DFT results

MACE-MPA-0 (machine-learned potential) gives Dy2FeRu3Si4 in C222, #21 a bulk modulus B_0 of 133 GPa.

r2SCAN predicts that InGa2Al3As6 in R3, #146 has a bulk modulus B_0 of 72 GPa.

PBEsol gives Sc4GaC2Bi in P-6m2, #187 a bulk modulus B_0 of 96 GPa.

r2SCAN predicts that Co5Ti6 in Immm has a bulk modulus B_0 of 170 GPa.

LC-ωPBE gives Li2BaCrO4 in I-42m, #121 (in the unit cell of Li2SrCrO4) a bulk modulus B_0 of 132 GPa.

SevenNet-l3i5 (machine-learned potential) predicts that Sc5P4Se in Immm has a bulk modulus B_0 of 98 GPa.

PET-OMat-S+D3(BJ) (machine-learned potential) gives ScAlPAs in Cm, #8 a bulk modulus B_0 of 48 GPa.

PET-MAD-S 1.6 (machine-learned potential) gives Al6N3As2P in Cm a bulk modulus B_0 of 124 GPa.